DFT results

Zr2NbAu (P4/mmm), (110) surface, 7.3 Å film
functional: HSE03
remark: doubtful: it includes the strain energy of another functional's geometry
surface energy: 1.80 J/m²

trigonal Ba$_{2}$BO$_{3}$Br (P$\bar{3}$m1, no. 164)
functional: AM05
computed widest gap near the Fermi level: 3.634 eV
computed gap between filled and empty levels: 3.634 eV

trigonal Pt$_{2}$ZnGe$_{2}$ (P$\bar{3}$m1, no. 164)
functional: r2SCAN meta-GGA
computed band gap: 0.00 eV

tetragonal AgSnBi (I4mm, no. 107), (110) slab, 11.9-Å-thick slab
functional: DFT-LDA
work function: 4.37 eV

cubic MoAl$_{12}$ (Im$\bar{3}$, no. 204), W$_{Mo}$, 1 in every 4 substituted
functional: optB86b-vdW
remark: doubtful
density of states within about 0.4 eV of the Fermi level: 0.323 states/eV per atom

NaMgSO4F (C2/c)
functional: N12
onset of strong absorption (10 per μm): 8.181 eV
reflectance at 589 nm: 4.768 %
refractive index at 589 nm: 1.559
extinction coefficient at 589 nm: 0.000
refractive index at 193 nm: 1.724
extinction coefficient at 193 nm: 0.000

GdScGe (I4/mmm), (100) surface, 6.3 Å film
functional: HSE12s
work function: 3.60 eV

monoclinic Y$_{4}$SbAsSe$_{2}$ (P2/m, no. 10), Y$_{i}^{×}$, simulation box of 32 atoms
functional: HSE12
density of states within about 0.4 eV of the Fermi level: 0.322 states/eV per atom

orthorhombic YCoAl$_{2}$ (Cmcm, no. 63), (001) slab, 10.5-Å-thick slab
functional: WC
density of states within about 0.2 eV of the Fermi level: 0.639 states/eV per atom

orthorhombic Pb$_{3}$CdSeTe$_{3}$ (Amm2, no. 38)
functional: HSE06 hybrid DFT
computed smallest direct gap: 1.127 eV

trigonal CdZn$_{7}$S$_{5}$Se$_{3}$ (P3m1, no. 156), Sb$_{S}$ (site 2 of 5), 1 in every 15 substituted
functional: OFR2
remark: doubtful: it includes the strain energy of another functional's geometry
substitution energy: 2.82 eV

BaV2O6 (C2/m)
functional: r2SCAN meta-GGA
volume: 16.8 Å³ per atom